H_i near the m-HfO2(001)/a-SiO2 interface, 5.6 Å into the monoclinic HfO2 from interface 2, bonded to 1 O at charge +1, bonded to 3 Hf at charge -1, Fermi level at the VBM of monoclinic HfO2, against H2 molecules by HSE06 (remark: one site in one model; its depth differs with its charge; not checked against measurements) -> E_form(q = -1) 5.23 eV
BH2 adsorbed on the Ir(111) surface precovered with 21.3 × 10^14 B atoms/cm², surface cell area 1.03 nm² by RPBE//rev-vdW-DF2 (remark: the same calculation in rev-vdW-DF2 missed its lab check on clean surfaces; the search may have missed a lower arrangement of the layer) -> formation energy relative to BH3(g) and H2(g) -1.85 eV, adsorption energy penalty vs. the clean surface (positive = weaker binding) -0.10 eV
O_i near the interfaces of HfO2 with a SiO2 interlayer on Si(001), 3.5 Å into the Si from interface 1, the upper (001) face of Si against SiO2, bonded to 2 Si at charge 0, Fermi level at the VBM of Si, against O2 molecules by HSE06 (remark: one site in one model; not converged with the cell's size; not checked against measurements) -> E_form(q = 0) -2.99 eV
Co(CH3)Cl adsorbed on Al/Co-terminated CoAl(110) by rev-vdW-DF2 (remark: this method missed its lab check) -> formation energy relative to Co(s), CH4(g), HCl(g) and H2(g) 0.11 eV
Ru(CH3NC(CH3)NCH2) surface species on the (0001) facet of Ru by RPBE//rev-vdW-DF2 (remark: the same calculation in rev-vdW-DF2 missed its lab check) -> formation energy relative to Ru(s), CH4(g), NH3(g) and H2(g) 6.29 eV
interstitial oxygen in amorphous InGaZnO4 quenched at 270 K/ps, averaged across sites, E_F at the CBM, relative to half the O2 energy by r²SCAN (remark: a learned potential made the glass; not checked against measurements, and a related check on crystals missed) -> E_form, charge state 0 0.73 eV, E_form, charge state -2 -1.05 eV
intact N2 molecule in the interstitial space of amorphous In–Ga–Zn oxide (In/Ga/Zn = 2/1/1), at the edge of a void, where it stays intact as N2 at net charge 0, neither N attached to a metal, electron chemical potential at the CBM, N2 gas reservoir by HSE06 (relaxed in HSE06) (remark: a learned potential made the glass; not checked against measurements; without dispersion; one site in one model) -> E_form, charge state 0 1.42 eV
O_i in amorphous Ga2O3, peroxide dumbbell when relaxed at charge 0, O–Ga bonds of 1.95/2.01 Å at one end and 2.02/2.13 Å at the other, ε_F at CBM, vs. ½O2 by HSE06 (relaxed in HSE06) (remark: a learned potential made the glass; not checked against measurements, and a related check on crystals missed; one site in one model) -> E_form, charge state 0 1.28 eV, E_form, charge state -1 0.30 eV, E_form, charge state -2 -1.73 eV
atomic Ni adsorbed on Ni/Si-terminated NiSi(111) by rev-vdW-DF2 (remark: this method missed its lab check) -> formation energy referenced to solid Ni -0.51 eV
W((CH3)3CN)2(N(CH3)2) adsorbed on Si-terminated tetragonal WSi2(112) by RPBE//rev-vdW-DF2 (remark: the same calculation in rev-vdW-DF2 missed its lab check) -> formation energy relative to W(s), CH4(g), NH3(g) and H2(g) 9.65 eV
Ru(PF3)2 adsorbed on Ru/Si-terminated CsCl-type RuSi(110) by optB88-vdW//rev-vdW-DF2 (remark: the same calculation in rev-vdW-DF2 missed its lab check) -> formation energy relative to Ru(s), HF(g), PH3(g) and H2(g) -4.85 eV
interstitial F in amorphous In-Ga-Zn oxide (In:Ga:Zn = 3:1:1), at a site where it rests at charge -1 as a fluoride ion, with F bonded to In at 2.15 Å, In at 2.27 Å, In at 2.38 Å, Fermi level at the conduction band minimum, against ½F2 by r²SCAN (remark: a learned potential made the glass; not checked against measurements; one site in one model; includes a lasting rearrangement of the glass) -> E_form, charge state -1 -2.64 eV
CCCCC(ads) on Si-terminated TiSi2(111), C54 phase by RPBE//rev-vdW-DF2 (remark: the same calculation in rev-vdW-DF2 missed its lab check) -> formation energy relative to CH4(g) and H2(g) 9.69 eV
N dopant at the O site of amorphous In-Ga-O with cation ratio In:Ga = 2:1, O site with In nearest neighbors at 2.14, 2.16, 2.20 and 2.38 Å before doping, E_C − E_F = 0, energies referred to ½N2 and ½O2 by HISS (remark: a learned potential made the glass; not checked against measurements, and a related check on crystals missed; one site in one model) -> E_form, charge state +1 5.54 eV, E_form, charge state -1 3.51 eV
self-trapped holes (a peroxide at charge +2) in amorphous In-Ga-Zn oxide (In:Ga:Zn = 2:3:1), on atoms within a few Å of an O site at the top of the valence band, originally bonded to Ga at 1.90 Å, Zn at 1.96 Å, In at 2.09 Å, Fermi level at the conduction band minimum, against the perfect film by r²SCAN (remark: a learned potential made the glass; not checked against measurements, and a related check on crystals missed; one site in one model) -> E_form, charge state +2 3.16 eV
Rh(acac)2 adsorbed on Al/Rh-terminated RhAl(110), acac: acetylacetonate by rev-vdW-DF2 (remark: this method missed its lab check) -> formation energy relative to Rh(s), CH4(g), H2O(g) and H2(g) 9.21 eV
Cl interstitial in amorphous In-Ga-O (In:Ga = 1:2), at a site where it rests at charge -1 as a chloride ion, with Cl bonded to Ga at 2.46 Å, Ga at 2.47 Å, In at 2.88 Å, Fermi level at the conduction band minimum, against ½Cl2 by r²SCAN (remark: a learned potential made the glass; not checked against measurements; one site in one model; includes a lasting rearrangement of the glass) -> E_form, charge state -1 -0.91 eV
fluorine incorporated in place of oxygen in an amorphous oxide of In, Ga and Zn in the atomic ratio 4:2:3, O site, original bond lengths Ga–O 1.82 Å, Zn–O 1.97 and 2.02 Å, In–O 2.26 Å, E_F at the CBM, referenced to ½F2 and ½O2 by HSE06 (relaxed in HSE06) (remark: a learned potential made the glass; not checked against measurements; one site in one model) -> E_form, charge state +1 -0.77 eV, E_form, charge state -1 0.95 eV
adsorbed OH on Mo(110) (cyclopentadienyl precoverage 2.3 nm⁻²), surface cell area 1.75 nm² by rev-vdW-DF2 (remark: this method missed its lab check on clean surfaces) -> formation energy relative to H2O(g) and H2(g) -1.27 eV
Mo(cyclo[CCHCHCHCHCH]) adsorbed on Si-terminated tetragonal MoSi2(112) by optB88-vdW//rev-vdW-DF2 (remark: the same calculation in rev-vdW-DF2 missed its lab check) -> formation energy with Mo(s), CH4(g) and H2(g) as reference states 4.90 eV
fluorine incorporated in place of oxygen in an amorphous oxide of In, Ga and Zn in the atomic ratio 4:1:1, O site, pre-defect bonds to In of 2.08/2.12/2.13 Å, E_F = E_C, vs. ½F2 and ½O2 by HISS (remark: a learned potential made the glass; not checked against measurements; one site in one model) -> E_form, charge state +1 -1.24 eV
Ru(CH3C(CH2)CH3)Cl3/RuAl(100) (Al-terminated) by RPBE//rev-vdW-DF2 (remark: the same calculation in rev-vdW-DF2 missed its lab check) -> formation energy relative to Ru(s), CH4(g), HCl(g) and H2(g) 0.64 eV
SiH2Cl adsorbed on the (10-12) facet of TaSi2 with Si as the terminating layer by r2SCAN+rVV10//rev-vdW-DF2 (remark: the same calculation in rev-vdW-DF2 missed its lab check) -> formation energy referenced to gas-phase SiH4, HCl and H2 -1.87 eV
adsorbed AlH on Al/Ir-terminated IrAl(110) by rev-vdW-DF2 (remark: this method missed its lab check; some starts fell apart, so it may be short-lived) -> formation energy referenced to solid aluminum and H2 gas -1.39 eV
amorphous indium gallium zinc oxide (In:Ga:Zn = 2:1:2 in atomic ratio) with interstitial hydrogen, averaged across sites, E_F at the CBM, relative to half the H2 energy by HSE06 (remark: a learned potential made the glass; not checked against measurements) -> E_form, charge state +1 -0.95 eV, defect formation energy for q = -1, with only the hydride counted at q = -1 1.16 eV
an O vacancy near the interface of amorphous HfO2 on amorphous InGaZn4O7, 0.6 Å into the amorphous InGaZn4O7 from interface 1, at a site bonded to 1 Ga + 1 Hf + 1 Zn, Fermi level at the VBM of amorphous InGaZn4O7, against O2 molecules by r²SCAN (remark: one site in one model; not converged with the cell's size; not checked against measurements) -> E_form(q = +1) 3.19 eV
CHCC adsorbed on Si-terminated ZrSi2(021) (axes c < a < b) by RPBE//rev-vdW-DF2 (remark: the same calculation in rev-vdW-DF2 missed its lab check) -> formation energy relative to CH4(g) and H2(g) 4.63 eV
SiH3SiH2/Cu(111) by RPBE//rev-vdW-DF2 (remark: the same calculation in rev-vdW-DF2 missed its lab check) -> formation energy relative to SiH4(g) and H2(g) 0.18 eV
CH3C(O)N/Co(0001) by rev-vdW-DF2 (remark: this method missed its lab check) -> E_form using CH4, NH3, H2O and H2 gases as references 1.83 eV
nitrogen incorporated in place of oxygen in an amorphous oxide of In, Ga and Zn in the atomic ratio 1:2:1, O site, original bond lengths Ga–O 1.88 Å, Zn–O 2.03 and 2.12 Å, In–O 2.32 Å, E_F at the CBM, referenced to ½N2 and ½O2 by DD-PBE0 (remark: a learned potential made the glass; not checked against measurements, and a related check on crystals missed; one site in one model) -> E_form, charge state +1 6.48 eV, E_form, charge state -1 2.74 eV
F on O's site in amorphous Ga-Zn oxide (Ga:Zn = 1:5), at an O site originally bonded to Zn at 1.82 Å, Zn at 2.05 Å, Zn at 2.12 Å, Zn at 2.18 Å, Fermi level at the conduction band minimum, against ½F2 and ½O2 by HISS (remark: a learned potential made the glass; not checked against measurements; one site in one model) -> E_form, charge state +1 -0.38 eV, E_form, charge state -1 -0.57 eV
Ti(HN(CH3)2)N adsorbed on N/Ti-terminated TiN(100) by rev-vdW-DF2 (remark: this method missed its lab check) -> formation energy relative to Ti(s), CH4(g), NH3(g) and H2(g) 1.57 eV